compound & case & method & remark & energy relative to the stoichiometric interface (O$_2$ reference at 0 K, uncorrected) [eV per O removed] \\
\hline
a shorted capacitor of polar (Pca21) HfO2 (001) between Ti-ended TiN(111) electrodes & 8 cation planes thick, rock-salt TiN strained to fit the film, abrupt single-domain model, polarization counted from cubic fluorite, with 1 O removed for each outermost cation at its top interface, polarized away from the top interface & r2SCAN+rVV10 & not checked against measurements; an energy is sensitive to spin; includes any change in the interface's reconstruction & 5.77 \\